First-principles data

| Compound | Symmetry | expt. | Theory | Result |
|---|---|---|---|---|
| C4H16Cd2O15S | C2/c | - | r2SCAN+rVV10 | hole DOS effective mass 13 m₀; valence band effective density of states Nv at room temperature 1.2e+21 per cm³; valence-band separation Ev1 − Ev2 0.00 eV |
| Si | P2_1/m | Si (phase not stated): electron mass = 0.19 m_e (lowest value of the anisotropic mass) | r2SCAN | b-axis electron effective mass 0.12 m₀; electron m* at 12° relative to the c axis 0.72 m₀; me* at 12° from the (100) plane normal 4.6 m₀ |
| TlNbTeO6 | Ima2 | - | r2SCAN shifted to the HSE06 gap | RI at 589 nm (along a) 2.06; index of refraction along b at a wavelength of 589 nm 2.08; RI at 589 nm (along c) 2.14 |
| As2K2Na2Zn | R-3m | - | r2SCAN+rVV10 | avg. Bader charge (K) 0.74 e; avg. Bader charge (Na) 0.81 e; avg. Bader charge (Zn) 0.02 e; avg. Bader charge (As) -1.56 e |
| AgAl2LaSi | I4mm | - | r2SCAN | plasma energy 3.26 eV; rms Fermi velocity ⟨v_F²⟩^(1/2) 4.96 ×10⁵ m/s; λ × ρ0 25.1 ×10⁻¹⁶ Ω m²; smallest principal plasma frequency 2.31 eV; maximum Drude plasma frequency 3.65 eV; resistivity–mean free path product along the best axis 21.2 ×10⁻¹⁶ Ω m² |
| C6H3KN2O4 | Cc | - | r2SCAN+rVV10 | energy above hull (E_hull) 185 meV/atom; E_coh 5.36 eV per atom; density 1.92 g/cc |
| B6F2Li2O9 | Cc | - | r2SCAN | hole effective mass mh* at 3° to the [10−1] axis 3.2 m₀; mh* (29° from a*) 22 m₀ |
| FeLiNbSi | F-43m | - | r2SCAN with spin–orbit coupling | valence-band spin splitting 0.00 meV; valence-band spin-splitting constant 0.05 eV Å; conduction-band spin splitting Δc 0.00 meV |